Simulation summary

Task: estimate the DFT (r2SCAN) result for interstitial oxygen (O) at the coincident interface between N-terminated wurtzite AlN(000-1) and NiAl(110) (most stable site, solute coverage 1 atom per 0.93 nm², 8:11 coincidence cell, 12.4° rotation, AlN strained 3.7% and -2.7%) (remark: an idealized interface, with no sites tried inside the AlN).
Answer: distance between the oxygen solute and its closest aluminum neighbor 1.79 Å, QTAIM charge of the O solute -1.79 e and Voronoi cell volume of the O solute 11.9 Å^3